Computed values

Q: What does r²SCAN give for Ag2HfSn in P4/mmm?
A: The reflectance at a wavelength of 450 nm is 46 %, the reflectance at a wavelength of 550 nm is 50 %, the reflectance at a wavelength of 633 nm is 45 % and the reflectance at a wavelength of 650 nm is 45 %.

Q: What does r²SCAN give for Sc5Si3 in P6_3/mcm?
A: The reflectance at a wavelength of 450 nm is 47 %, the reflectance at a wavelength of 550 nm is 54 %, the reflectance at a wavelength of 633 nm is 51 % and the reflectance at a wavelength of 650 nm is 51 %.

Q: What does r²SCAN give for Zr3ZnC2 in P6_3/mmc?
A: The reflectance at a wavelength of 450 nm is 43 %, the reflectance at a wavelength of 550 nm is 35 %, the reflectance at a wavelength of 633 nm is 36 % and the reflectance at a wavelength of 650 nm is 40 %.

Task: estimate the r²SCAN result for Ta2Ni3Rh3 in Pmmm.
Answer: reflectance at a wavelength of 450 nm 60 %, reflectance at a wavelength of 550 nm 63 %, reflectance at a wavelength of 633 nm 60 % and reflectance at a wavelength of 650 nm 60 %

Task: estimate the r²SCAN result for Ag2InGa6 in C2/m.
Answer: reflectance at a wavelength of 450 nm 82 %, reflectance at a wavelength of 550 nm 82 %, reflectance at a wavelength of 633 nm 80 % and reflectance at a wavelength of 650 nm 80 %

Task: estimate the r²SCAN result for Hf2Zr3NbN6 in C2/m.
Answer: reflectance at a wavelength of 450 nm 74 %, reflectance at a wavelength of 550 nm 83 %, reflectance at a wavelength of 633 nm 86 % and reflectance at a wavelength of 650 nm 86 %

Q: What does r²SCAN give for L10 FeNi in P4/mmm?
A: The reflectance at a wavelength of 450 nm is 57 %, the reflectance at a wavelength of 550 nm is 63 %, the reflectance at a wavelength of 633 nm is 63 % and the reflectance at a wavelength of 650 nm is 62 %.

Task: estimate the r²SCAN result for CrCo2InC in P4/mmm.
Answer: reflectance at a wavelength of 450 nm 40 %, reflectance at a wavelength of 550 nm 45 %, reflectance at a wavelength of 633 nm 50 % and reflectance at a wavelength of 650 nm 51 %